Relaxed structures from a DFT study of the C vacancy at the C core of the basal 90° Shockley partial in SiC (P63mc)

They can include metastable forms and reference structures, such as a clean host or a free molecule. Learned potentials proposed many of the starting structures, and made any amorphous part.

The defect in the dipole's cell (C447Si448), relaxed in r2SCAN:
895
Lattice="19.5304 -20.1947 -1.4829 17.7455 20.1947 1.5496 0 0 12.3107" pbc="T T T"
Si 5.276 -2.284 -0.056
C 19.105 -17.973 -0.029
Si 20.905 -17.352 -0.028
C 20.987 -15.457 -0.007
C 15.69 -15.423 -0.012
Si 17.465 -14.802 -0.006
Si 22.781 -14.836 -0.002
C 17.499 -12.908 0.014
C 22.817 -12.93 0.022
Si 15.736 -12.274 0.014
Si 21.044 -12.292 0.021
Si 26.391 -12.325 0.041
C 10.427 -10.408 0.023
C 15.734 -10.393 0.031
C 21.052 -10.395 0.039
C 26.399 -10.405 0.049
Si 13.961 -9.772 0.03
Si 19.272 -9.762 0.039
Si 24.619 -9.755 0.048
C 8.645 -7.941 0.01
C 13.936 -7.891 0.045
C 29.971 -7.828 0.05
Si 10.411 -7.332 0.031
C 10.396 -5.473 0.047
C 31.81 -5.318 0.028
Si 6.916 -4.863 -0.007
Si 28.177 -4.577 0.036
C 6.959 -3.007 -0.015
C 33.733 -2.812 -0.003
C 28.168 -2.602 0.001
Si 31.965 -2.15 -0.021
C 19.249 -7.865 0.057
C 24.614 -7.836 0.063
Si 15.693 -7.254 0.055
Si 21.021 -7.234 0.063
Si 26.398 -7.182 0.064
C 15.638 -5.37 0.075
C 20.966 -5.341 0.083
C 26.382 -5.259 0.079
Si 12.128 -4.801 0.076
Si 17.387 -4.726 0.082
Si 22.736 -4.695 0.091
C 12.063 -2.917 0.115
C 17.268 -2.833 0.102
C 22.619 -2.801 0.121
Si 15.468 -2.216 0.106
Si 20.791 -2.188 0.112
Si 26.224 -2.076 0.13
C 15.231 -0.331 0.126
C 20.575 -0.304 0.131
Si 18.768 0.323 0.117
Si 10.299 -2.372 0.15
Si 13.39 0.278 0.159
Si 24.047 0.369 0.191
C 25.842 -0.22 0.298
C 9.83 -0.549 0.405
C 8.264 -0.584 1.13
C 29.62 -0.194 1.304
C 2.893 -0.326 1.442
Si 4.703 0.282 1.413
Si 31.411 0.387 1.427
C 4.928 2.169 1.444
Si 6.773 2.729 1.432
Si 18.248 -17.335 1.513
C 23.66 -15.48 1.536
C 18.331 -15.443 1.531
Si 14.834 -14.774 1.53
Si 20.115 -14.817 1.537
C 14.856 -12.891 1.55
Si 7.764 -7.351 1.548
C 7.774 -5.497 1.537
C 4.402 -2.894 1.487
C 30.997 -2.759 1.532
Si 7.869 -2.414 1.484
Si 2.688 -2.221 1.476
Si 34.665 -2.186 1.531
Si 29.207 -2.051 1.501
C 34.877 -0.292 1.493
Si 36.681 0.33 1.509
C 31.587 2.276 1.5
Si 33.362 2.882 1.515
Si 28.167 3.023 1.525
C 6.824 4.649 1.485
C 28.179 4.872 1.541
Si 8.627 5.273 1.55
Si 29.949 5.455 1.539
C 8.637 7.209 1.548
C 12.206 9.776 1.547
Si 10.429 10.435 1.54
Si 15.776 10.407 1.55
C 15.797 12.309 1.531
C 21.095 12.28 1.541
Si 17.581 12.93 1.531
Si 22.865 12.883 1.545
Si 12.239 12.974 1.528
C 17.639 14.822 1.512
C 22.894 14.755 1.528
Si 19.429 15.448 1.511
Si 14.096 15.485 1.506
C 19.546 17.344 1.483
Si 17.804 17.993 1.478
C 25.492 -12.958 1.573
C 20.153 -12.917 1.557
Si 13.091 -12.266 1.551
Si 18.384 -12.284 1.557
Si 23.715 -12.305 1.567
C 13.085 -10.398 1.566
C 18.388 -10.395 1.574
C 23.726 -10.397 1.582
Si 11.31 -9.796 1.563
Si 16.612 -9.763 1.574
Si 21.943 -9.76 1.582
Si 27.29 -9.754 1.592
C 11.295 -7.93 1.57
C 16.585 -7.873 1.591
C 21.927 -7.855 1.599
C 27.294 -7.824 1.599
Si 13.049 -7.289 1.586
Si 18.35 -7.243 1.598
Si 23.706 -7.214 1.604
Si 29.077 -7.173 1.588
C 13.011 -5.416 1.608
C 18.291 -5.355 1.617
C 23.664 -5.314 1.624
C 29.09 -5.238 1.576
Si 9.536 -4.91 1.601
Si 14.746 -4.748 1.619
Si 20.051 -4.715 1.625
Si 30.922 -4.66 1.564
Si 25.444 -4.648 1.628
C 14.642 -2.855 1.645
C 19.93 -2.821 1.647
Si 18.12 -2.201 1.643
C 10.508 2.086 1.626
C 15.939 2.202 1.632
C 21.251 2.229 1.639
C 26.431 2.391 1.637
Si 12.303 2.769 1.626
Si 17.703 2.837 1.628
Si 22.989 2.877 1.641
C 12.239 4.671 1.591
C 17.617 4.726 1.604
C 22.923 4.762 1.608
Si 14.023 5.331 1.593
Si 19.381 5.365 1.603
Si 24.665 5.434 1.595
C 13.993 7.239 1.573
C 19.341 7.258 1.582
C 24.644 7.304 1.578
C 29.954 7.325 1.559
Si 12.204 7.861 1.563
Si 17.56 7.879 1.576
Si 22.87 7.896 1.579
Si 28.18 7.928 1.563
C 17.55 9.77 1.557
C 22.856 9.769 1.565
Si 21.087 10.395 1.559
Si 26.397 10.389 1.568
C 9.55 -3.081 1.659
C 25.35 -2.747 1.666
Si 12.857 -2.256 1.662
Si 23.485 -2.158 1.664
C 12.554 -0.375 1.731
C 17.913 -0.316 1.653
C 23.219 -0.279 1.716
Si 16.096 0.309 1.658
Si 21.419 0.338 1.674
Si 10.68 0.192 1.845
Si 26.623 0.545 1.881
Si 7.472 0.198 2.751
Si 28.832 0.55 2.807
C 5.601 -0.37 2.901
C 6.995 -2.991 3.025
Si 5.317 -2.263 2.999
C 32.237 -0.262 2.981
Si 2.055 0.317 2.984
Si 34.036 0.349 3.028
C 7.684 2.093 2.965
C 2.239 2.208 2.995
C 29.009 2.397 3.043
Si 4.055 2.82 2.99
Si 30.768 2.945 3.046
Si 5.934 5.317 3.03
C 14.971 14.84 3.049
Si 16.773 15.464 3.047
C 16.89 17.361 3.024
C 19.106 -17.972 3.053
Si 20.907 -17.35 3.057
C 20.988 -15.456 3.074
C 15.69 -15.423 3.065
Si 17.464 -14.802 3.072
Si 22.783 -14.836 3.081
C 17.5 -12.908 3.092
C 22.818 -12.93 3.103
Si 15.736 -12.274 3.092
Si 21.044 -12.292 3.1
Si 26.391 -12.325 3.121
C 10.429 -10.409 3.101
C 15.735 -10.394 3.109
C 21.053 -10.395 3.117
C 26.398 -10.405 3.128
Si 13.961 -9.774 3.108
Si 19.272 -9.762 3.117
Si 24.619 -9.755 3.126
C 8.646 -7.95 3.091
C 13.937 -7.895 3.124
C 19.248 -7.865 3.134
C 24.614 -7.836 3.14
C 29.971 -7.827 3.128
Si 10.417 -7.351 3.115
Si 15.693 -7.256 3.132
Si 21.021 -7.234 3.14
Si 26.397 -7.182 3.142
C 10.408 -5.504 3.136
C 31.81 -5.318 3.106
Si 6.925 -4.861 3.063
Si 28.177 -4.577 3.113
C 33.733 -2.812 3.076
C 28.167 -2.602 3.079
Si 31.965 -2.15 3.058
C 34.207 2.239 3.052
Si 9.546 2.688 3.121
C 9.53 4.621 3.107
C 14.939 4.71 3.138
C 20.278 4.738 3.146
C 25.547 4.834 3.135
C 30.813 4.819 3.073
Si 11.323 5.295 3.121
Si 16.713 5.353 3.137
Si 22.033 5.382 3.143
Si 27.302 5.47 3.091
C 11.312 7.218 3.103
C 16.673 7.252 3.117
C 21.997 7.269 3.122
C 27.296 7.331 3.1
Si 9.531 7.86 3.087
Si 14.886 7.873 3.109
Si 20.221 7.883 3.118
Si 25.521 7.916 3.113
C 9.536 9.784 3.079
C 14.882 9.772 3.091
C 20.206 9.766 3.1
C 25.511 9.777 3.108
Si 13.104 10.415 3.084
Si 18.436 10.402 3.093
Si 23.737 10.386 3.103
C 13.124 12.328 3.069
C 18.452 12.296 3.074
C 23.736 12.258 3.087
Si 14.917 12.944 3.067
Si 20.228 12.913 3.075
C 20.277 14.8 3.057
Si 22.054 15.409 3.061
C 15.64 -5.372 3.153
C 20.966 -5.341 3.16
C 26.381 -5.259 3.156
Si 12.134 -4.814 3.154
Si 17.389 -4.727 3.16
Si 22.735 -4.695 3.169
C 12.079 -2.93 3.194
C 17.274 -2.834 3.18
C 22.618 -2.801 3.198
Si 10.316 -2.404 3.221
Si 15.478 -2.217 3.185
Si 20.79 -2.188 3.189
Si 26.224 -2.076 3.208
C 15.25 -0.332 3.206
C 20.575 -0.304 3.207
Si 13.422 0.28 3.241
Si 18.769 0.322 3.191
C 13.248 2.172 3.174
C 18.608 2.215 3.171
C 23.868 2.261 3.187
Si 15.022 2.818 3.166
Si 20.359 2.851 3.172
Si 25.571 2.972 3.173
Si 24.047 0.369 3.269
C 25.841 -0.22 3.376
C 9.89 -0.571 3.493
C 8.307 -0.562 4.165
C 29.619 -0.194 4.382
C 4.427 -2.88 4.548
Si 7.887 -2.39 4.531
Si 2.706 -2.217 4.546
C 2.929 -0.323 4.508
Si 4.758 0.286 4.469
Si 31.41 0.387 4.505
C 4.944 2.176 4.519
Si 6.783 2.763 4.516
C 17.995 19.889 4.537
Si 18.247 -17.333 4.591
C 18.33 -15.442 4.609
Si 14.834 -14.775 4.607
Si 20.113 -14.815 4.615
C 14.857 -12.891 4.628
C 20.152 -12.916 4.635
Si 13.092 -12.267 4.629
Si 18.384 -12.284 4.634
Si 23.717 -12.306 4.647
C 13.087 -10.4 4.645
Si 11.312 -9.801 4.644
Si 7.764 -7.349 4.624
C 7.776 -5.495 4.612
Si 30.921 -4.66 4.642
C 30.996 -2.759 4.61
Si 34.665 -2.186 4.611
Si 29.206 -2.051 4.578
C 34.878 -0.292 4.575
Si 36.683 0.332 4.593
C 31.587 2.276 4.577
Si 33.361 2.883 4.592
Si 28.167 3.023 4.603
C 6.826 4.668 4.569
C 28.179 4.872 4.619
Si 8.632 5.284 4.629
Si 29.949 5.454 4.617
C 8.639 7.215 4.626
C 29.955 7.325 4.637
Si 12.206 7.865 4.64
Si 28.181 7.927 4.64
C 12.207 9.778 4.625
C 17.55 9.77 4.635
C 22.856 9.766 4.644
Si 10.429 10.436 4.618
Si 15.776 10.407 4.627
Si 21.087 10.395 4.637
Si 26.397 10.383 4.647
C 15.797 12.309 4.609
C 21.095 12.28 4.618
Si 17.58 12.93 4.609
Si 22.867 12.882 4.622
Si 12.24 12.974 4.605
C 17.637 14.822 4.591
C 22.9 14.756 4.604
Si 19.425 15.447 4.592
Si 14.096 15.485 4.585
C 19.538 17.344 4.569
Si 17.799 17.993 4.562
C 25.494 -12.961 4.657
C 18.388 -10.395 4.652
C 23.727 -10.398 4.661
Si 16.612 -9.763 4.652
Si 21.943 -9.76 4.66
Si 27.29 -9.753 4.67
C 11.299 -7.939 4.655
C 16.585 -7.873 4.669
C 21.927 -7.855 4.676
C 27.294 -7.823 4.677
Si 13.051 -7.294 4.666
Si 18.35 -7.243 4.676
Si 23.706 -7.214 4.682
Si 29.077 -7.173 4.666
C 13.016 -5.421 4.688
C 18.292 -5.355 4.696
C 23.663 -5.313 4.702
C 29.09 -5.238 4.654
Si 9.538 -4.915 4.677
Si 14.75 -4.75 4.697
Si 20.051 -4.715 4.703
Si 25.443 -4.648 4.706
C 9.556 -3.086 4.731
C 14.653 -2.858 4.723
C 19.932 -2.822 4.725
C 25.349 -2.747 4.743
Si 12.871 -2.258 4.738
Si 18.124 -2.202 4.721
Si 23.485 -2.158 4.742
C 17.923 -0.316 4.731
Si 16.113 0.31 4.734
C 10.52 2.085 4.698
C 15.944 2.203 4.708
C 21.25 2.229 4.717
C 26.431 2.391 4.714
Si 12.312 2.772 4.701
Si 17.706 2.838 4.705
Si 22.988 2.877 4.719
C 12.243 4.674 4.668
C 17.619 4.727 4.681
C 22.923 4.762 4.686
Si 14.026 5.333 4.67
Si 19.383 5.365 4.68
Si 24.665 5.433 4.673
C 13.995 7.241 4.651
C 19.341 7.258 4.66
C 24.644 7.304 4.656
Si 17.561 7.88 4.653
Si 22.87 7.895 4.658
C 12.586 -0.374 4.807
C 23.218 -0.279 4.793
Si 21.417 0.337 4.752
Si 10.716 0.184 4.925
Si 26.623 0.545 4.958
Si 7.503 0.211 5.806
Si 28.831 0.55 5.885
C 5.638 -0.364 5.972
C 7.703 2.101 6.038
C 19.107 -17.971 6.127
Si 20.908 -17.35 6.13
C 15.689 -15.423 6.143
Si 17.464 -14.801 6.15
Si 6.93 -4.849 6.135
C 7.005 -2.978 6.083
Si 5.331 -2.254 6.068
Si 31.964 -2.149 6.136
C 32.235 -0.262 6.058
Si 2.092 0.315 6.063
Si 34.034 0.35 6.106
C 2.253 2.207 6.075
C 34.206 2.24 6.13
C 29.009 2.397 6.12
Si 4.073 2.811 6.073
Si 30.767 2.946 6.124
C 4.136 4.71 6.101
Si 5.942 5.311 6.119
C 13.125 12.329 6.147
Si 14.917 12.944 6.145
C 14.972 14.84 6.128
C 20.284 14.805 6.134
Si 22.064 15.419 6.134
Si 16.774 15.464 6.127
C 16.89 17.362 6.106
C 20.988 -15.456 6.15
Si 22.783 -14.837 6.158
C 17.499 -12.907 6.17
C 22.818 -12.931 6.18
Si 15.736 -12.274 6.17
Si 21.044 -12.292 6.178
Si 26.393 -12.324 6.2
C 10.428 -10.407 6.181
C 15.734 -10.393 6.187
C 21.053 -10.395 6.195
C 26.399 -10.404 6.206
Si 13.961 -9.773 6.188
Si 19.272 -9.762 6.195
Si 24.62 -9.754 6.203
C 8.644 -7.943 6.171
C 13.936 -7.894 6.206
C 19.249 -7.865 6.212
C 24.614 -7.836 6.218
C 29.971 -7.827 6.206
Si 10.417 -7.349 6.195
Si 15.693 -7.256 6.212
Si 21.021 -7.234 6.218
Si 26.397 -7.181 6.22
C 10.409 -5.501 6.215
C 15.64 -5.373 6.234
C 20.966 -5.341 6.238
C 26.381 -5.259 6.234
C 31.809 -5.317 6.184
Si 12.138 -4.816 6.231
Si 17.39 -4.727 6.239
Si 22.736 -4.695 6.247
Si 28.177 -4.577 6.191
C 33.731 -2.812 6.154
C 28.167 -2.602 6.157
C 13.262 2.177 6.247
C 18.607 2.215 6.25
Si 9.564 2.698 6.192
Si 15.03 2.823 6.242
C 9.537 4.629 6.181
C 14.944 4.714 6.215
C 20.278 4.738 6.225
C 25.547 4.834 6.213
C 30.812 4.82 6.151
Si 11.329 5.301 6.197
Si 16.716 5.356 6.215
Si 22.033 5.382 6.221
Si 27.302 5.47 6.169
C 11.315 7.222 6.181
C 16.675 7.253 6.195
C 21.997 7.268 6.2
C 27.296 7.332 6.178
Si 9.533 7.863 6.166
Si 14.888 7.875 6.187
Si 20.221 7.883 6.196
Si 25.521 7.916 6.192
C 9.537 9.786 6.157
C 14.883 9.774 6.169
C 20.207 9.767 6.179
C 25.511 9.777 6.188
Si 13.105 10.417 6.161
Si 18.437 10.403 6.171
Si 23.737 10.387 6.181
C 18.455 12.298 6.152
C 23.737 12.259 6.165
Si 20.231 12.916 6.153
C 12.091 -2.935 6.267
C 17.276 -2.835 6.26
C 22.619 -2.801 6.276
Si 10.333 -2.407 6.285
Si 15.482 -2.218 6.265
Si 20.791 -2.188 6.268
Si 26.223 -2.076 6.285
C 15.272 -0.332 6.28
C 20.575 -0.304 6.286
Si 13.458 0.285 6.308
Si 18.769 0.322 6.272
Si 24.046 0.369 6.347
C 23.868 2.26 6.265
Si 20.359 2.851 6.251
Si 25.57 2.972 6.251
C 9.934 -0.576 6.544
C 25.841 -0.22 6.454
C 8.388 -0.561 7.173
C 29.619 -0.194 7.459
C 4.446 -2.875 7.625
Si 7.894 -2.371 7.588
Si 2.721 -2.215 7.625
C 2.968 -0.324 7.594
C 34.88 -0.291 7.649
Si 4.835 0.276 7.573
Si 31.409 0.387 7.582
C 4.97 2.167 7.605
Si 6.816 2.716 7.61
C 19.554 17.348 7.644
Si 17.81 17.994 7.639
C 18.016 19.89 7.614
Si 18.247 -17.334 7.667
C 18.33 -15.442 7.686
Si 14.833 -14.774 7.685
Si 20.113 -14.816 7.691
C 25.494 -12.962 7.731
C 14.856 -12.89 7.705
C 20.152 -12.917 7.712
Si 13.091 -12.266 7.707
Si 18.384 -12.284 7.712
Si 23.717 -12.306 7.723
C 13.085 -10.398 7.723
C 18.388 -10.395 7.729
C 23.727 -10.398 7.738
Si 11.31 -9.795 7.724
Si 16.612 -9.763 7.73
Si 21.943 -9.76 7.737
Si 27.291 -9.753 7.748
C 11.295 -7.93 7.738
C 16.586 -7.873 7.748
Si 7.762 -7.335 7.704
Si 13.049 -7.287 7.748
Si 29.077 -7.173 7.744
C 7.774 -5.473 7.694
C 29.09 -5.237 7.732
Si 30.921 -4.66 7.72
C 30.995 -2.759 7.687
Si 34.667 -2.185 7.686
Si 29.206 -2.051 7.656
Si 36.685 0.332 7.664
C 31.586 2.277 7.655
Si 33.36 2.883 7.67
Si 28.166 3.023 7.681
C 6.842 4.642 7.659
C 12.252 4.684 7.744
C 28.179 4.872 7.697
Si 8.639 5.283 7.707
Si 14.031 5.339 7.747
Si 29.949 5.455 7.695
C 8.64 7.215 7.704
C 13.998 7.244 7.728
C 19.342 7.259 7.738
C 24.644 7.304 7.735
C 29.954 7.325 7.715
Si 12.209 7.867 7.718
Si 17.561 7.881 7.732
Si 22.87 7.896 7.736
Si 28.18 7.928 7.719
C 12.207 9.779 7.702
C 17.551 9.771 7.713
C 22.856 9.769 7.722
Si 10.429 10.437 7.696
Si 15.776 10.408 7.706
Si 21.088 10.397 7.714
Si 26.396 10.387 7.726
C 15.798 12.31 7.687
C 21.098 12.283 7.695
Si 17.583 12.931 7.687
Si 22.869 12.888 7.698
Si 12.24 12.974 7.683
C 17.642 14.824 7.669
C 22.906 14.764 7.679
Si 14.095 15.485 7.662
Si 19.433 15.451 7.669
C 21.927 -7.855 7.754
C 27.294 -7.823 7.755
Si 18.35 -7.243 7.754
Si 23.706 -7.214 7.76
C 13.011 -5.412 7.773
C 18.292 -5.355 7.775
C 23.663 -5.313 7.78
Si 9.538 -4.901 7.752
Si 14.748 -4.748 7.777
Si 20.052 -4.715 7.781
Si 25.443 -4.648 7.784
C 9.551 -3.076 7.791
C 14.649 -2.857 7.804
C 19.932 -2.822 7.804
C 25.35 -2.747 7.821
Si 12.867 -2.255 7.814
Si 18.123 -2.201 7.802
Si 23.485 -2.158 7.82
C 17.92 -0.316 7.814
Si 16.108 0.311 7.82
Si 21.418 0.338 7.83
C 10.548 2.107 7.761
C 15.942 2.204 7.789
C 21.25 2.229 7.795
C 26.431 2.391 7.792
Si 12.327 2.786 7.772
Si 17.705 2.838 7.785
Si 22.988 2.877 7.797
C 17.619 4.727 7.76
C 22.923 4.762 7.764
Si 19.382 5.366 7.759
Si 24.665 5.434 7.751
C 12.63 -0.369 7.859
C 23.218 -0.279 7.872
Si 10.807 0.211 7.94
Si 26.623 0.545 8.036
Si 7.968 0.139 8.936
Si 28.831 0.55 8.963
C 5.712 -0.385 9.092
C 32.236 -0.262 9.135
Si 2.08 0.315 9.125
C 7.787 2.054 9.149
C 2.25 2.207 9.145
Si 4.071 2.81 9.143
C 19.106 -17.972 9.203
Si 20.906 -17.351 9.204
C 20.987 -15.457 9.226
C 15.689 -15.423 9.22
Si 17.464 -14.802 9.227
Si 22.782 -14.838 9.231
C 17.499 -12.908 9.247
Si 15.736 -12.273 9.248
C 8.644 -7.937 9.246
Si 6.948 -4.811 9.228
C 7.043 -2.904 9.195
C 33.732 -2.812 9.23
C 28.167 -2.602 9.234
Si 5.339 -2.24 9.157
Si 31.965 -2.149 9.213
Si 34.035 0.349 9.181
C 34.206 2.24 9.207
C 29.008 2.397 9.198
Si 30.767 2.946 9.201
C 4.135 4.709 9.174
C 30.812 4.82 9.229
Si 5.942 5.308 9.191
Si 27.301 5.471 9.247
Si 9.534 7.861 9.244
C 9.537 9.785 9.235
C 14.883 9.774 9.247
Si 13.105 10.417 9.24
Si 18.438 10.404 9.249
C 13.125 12.328 9.225
C 18.457 12.3 9.23
C 23.738 12.266 9.242
Si 14.918 12.944 9.223
Si 20.234 12.92 9.23
C 14.973 14.84 9.204
C 20.291 14.807 9.211
Si 22.073 15.426 9.211
Si 16.775 15.464 9.203
C 16.892 17.361 9.179
C 22.817 -12.931 9.256
Si 21.044 -12.292 9.255
Si 26.392 -12.326 9.275
C 10.427 -10.407 9.258
C 15.734 -10.393 9.265
C 21.053 -10.396 9.272
C 26.4 -10.405 9.282
Si 13.961 -9.772 9.265
Si 19.272 -9.762 9.272
Si 24.62 -9.755 9.281
C 13.937 -7.892 9.283
C 19.249 -7.865 9.29
C 24.615 -7.836 9.296
C 29.971 -7.827 9.283
Si 10.412 -7.331 9.277
Si 15.693 -7.255 9.29
Si 21.021 -7.234 9.296
Si 26.398 -7.181 9.297
C 10.394 -5.474 9.301
C 15.64 -5.371 9.312
C 20.966 -5.341 9.316
C 26.381 -5.259 9.312
C 31.81 -5.318 9.262
Si 12.119 -4.789 9.308
Si 17.388 -4.726 9.317
Si 22.736 -4.695 9.325
Si 28.177 -4.577 9.269
C 12.039 -2.898 9.342
C 17.272 -2.833 9.339
Si 10.263 -2.321 9.337
Si 15.475 -2.216 9.345
Si 20.791 -2.188 9.346
C 13.251 2.176 9.332
C 18.607 2.216 9.329
C 23.868 2.261 9.342
Si 9.598 2.719 9.272
Si 15.024 2.82 9.323
Si 20.359 2.851 9.329
Si 25.571 2.972 9.329
C 9.55 4.638 9.258
C 14.941 4.713 9.294
C 20.278 4.738 9.303
C 25.547 4.834 9.291
Si 11.336 5.306 9.275
Si 16.714 5.355 9.294
Si 22.033 5.383 9.299
C 11.317 7.225 9.258
C 16.674 7.253 9.273
C 21.997 7.269 9.278
C 27.295 7.332 9.256
Si 14.888 7.875 9.266
Si 20.221 7.885 9.274
Si 25.52 7.918 9.27
C 20.208 9.769 9.257
C 25.511 9.78 9.266
Si 23.738 10.391 9.259
C 22.619 -2.801 9.354
Si 26.224 -2.076 9.363
C 9.871 -0.45 9.441
C 15.252 -0.33 9.369
C 20.575 -0.304 9.365
Si 13.424 0.283 9.399
Si 18.769 0.323 9.352
Si 24.047 0.369 9.425
C 25.841 -0.22 9.532
C 29.62 -0.194 10.537
Si 4.766 0.271 10.611
Si 18.247 -17.335 10.744
C 4.428 -2.888 10.7
Si 2.707 -2.22 10.696
Si 29.206 -2.051 10.734
C 2.928 -0.327 10.653
C 34.879 -0.292 10.725
Si 36.684 0.331 10.738
Si 31.41 0.387 10.66
C 4.955 2.162 10.67
C 31.586 2.276 10.733
Si 6.807 2.713 10.669
Si 33.361 2.883 10.747
C 6.836 4.64 10.722
C 17.641 14.823 10.745
Si 19.432 15.449 10.743
Si 14.096 15.485 10.739
C 19.552 17.345 10.714
Si 17.809 17.994 10.711
C 18.009 19.889 10.683
C 23.662 -15.485 10.765
C 18.33 -15.443 10.763
Si 14.833 -14.774 10.763
Si 20.113 -14.817 10.768
C 25.492 -12.962 10.805
C 14.856 -12.891 10.783
C 20.152 -12.917 10.789
Si 13.091 -12.266 10.784
Si 18.384 -12.284 10.789
Si 23.716 -12.306 10.799
C 13.085 -10.398 10.8
C 18.388 -10.395 10.807
C 23.727 -10.398 10.815
Si 11.31 -9.795 10.799
Si 16.613 -9.763 10.807
Si 21.943 -9.76 10.815
Si 27.291 -9.753 10.825
C 11.296 -7.93 10.809
C 16.586 -7.873 10.825
C 21.927 -7.855 10.832
C 27.294 -7.823 10.832
Si 7.766 -7.333 10.779
Si 13.048 -7.283 10.82
Si 18.35 -7.243 10.831
Si 23.706 -7.214 10.838
Si 29.077 -7.173 10.821
C 7.774 -5.471 10.773
C 13.006 -5.406 10.841
C 29.09 -5.238 10.809
Si 9.517 -4.846 10.831
Si 30.921 -4.66 10.797
C 30.996 -2.759 10.765
Si 7.797 -2.276 10.81
Si 34.666 -2.186 10.762
Si 28.167 3.023 10.758
C 12.243 4.674 10.824
C 17.618 4.727 10.838
C 22.923 4.762 10.842
C 28.179 4.872 10.774
Si 8.634 5.275 10.783
Si 14.025 5.333 10.827
Si 19.382 5.365 10.837
Si 24.665 5.434 10.829
Si 29.949 5.455 10.773
C 8.639 7.21 10.781
C 13.995 7.24 10.806
C 19.341 7.258 10.815
C 24.644 7.305 10.812
C 29.953 7.325 10.792
Si 12.206 7.864 10.798
Si 17.56 7.88 10.809
Si 22.87 7.898 10.814
Si 28.179 7.929 10.796
C 12.207 9.777 10.782
C 17.55 9.771 10.79
C 22.857 9.77 10.799
Si 10.429 10.435 10.774
Si 15.776 10.408 10.783
Si 21.091 10.401 10.792
Si 26.396 10.391 10.803
C 15.798 12.309 10.765
C 21.103 12.29 10.774
Si 17.582 12.931 10.764
Si 22.876 12.899 10.777
Si 12.24 12.974 10.761
C 22.919 14.782 10.758
C 18.292 -5.355 10.852
C 23.664 -5.314 10.857
Si 14.742 -4.744 10.851
Si 20.051 -4.715 10.859
Si 25.444 -4.648 10.862
C 9.503 -2.967 10.886
C 14.632 -2.851 10.876
C 19.931 -2.821 10.881
C 25.35 -2.747 10.899
Si 12.839 -2.249 10.888
Si 18.121 -2.2 10.879
Si 23.485 -2.158 10.898
C 12.517 -0.373 10.949
C 17.916 -0.315 10.891
C 23.218 -0.279 10.949
Si 16.101 0.311 10.899
Si 21.418 0.338 10.908
C 10.519 2.103 10.854
C 15.94 2.203 10.868
C 21.251 2.229 10.873
C 26.431 2.391 10.87
Si 12.311 2.772 10.861
Si 17.703 2.838 10.863
Si 22.988 2.877 10.875
Si 10.61 0.202 11.01
Si 26.623 0.545 11.114
Si 7.323 0.042 12.027
Si 28.832 0.55 12.04
C 5.5 -0.395 12.182
C 32.236 -0.262 12.212
Si 2.069 0.313 12.203
C 7.677 2.014 12.183
C 2.245 2.204 12.221
Si 4.063 2.812 12.214
Si 34.035 0.349 12.259
C 34.207 2.239 12.284
C 29.009 2.397 12.276
Si 30.768 2.946 12.279
C 9.524 4.606 12.339
C 30.813 4.82 12.306
Si 5.938 5.31 12.26
Si 27.301 5.47 12.324
C 11.31 7.214 12.336
C 27.295 7.332 12.333
Si 9.531 7.858 12.321
Si 14.886 7.873 12.343
Si 25.52 7.918 12.347
C 9.537 9.783 12.313
C 14.882 9.772 12.325
C 20.207 9.768 12.332
C 25.511 9.78 12.342
Si 13.104 10.416 12.318
Si 18.437 10.403 12.326
Si 23.738 10.392 12.335
C 13.125 12.328 12.302
C 18.455 12.298 12.307
C 23.74 12.268 12.32
Si 14.917 12.944 12.3
Si 20.231 12.917 12.308
C 14.972 14.84 12.282
C 20.284 14.803 12.288
Si 22.064 15.418 12.288
Si 16.775 15.464 12.279
C 16.891 17.361 12.254
C 13.244 2.171 12.41
C 18.607 2.215 12.406
C 23.868 2.26 12.42
Si 9.538 2.662 12.352
Si 15.02 2.817 12.401
Si 20.359 2.851 12.406
Si 25.571 2.972 12.406
C 14.938 4.709 12.372
C 20.278 4.738 12.38
C 25.547 4.834 12.368
Si 11.32 5.288 12.354
Si 16.712 5.353 12.371
Si 22.032 5.383 12.376
C 16.673 7.251 12.35
C 21.997 7.269 12.355
Si 20.221 7.884 12.351
C 18.002 19.888 13.761
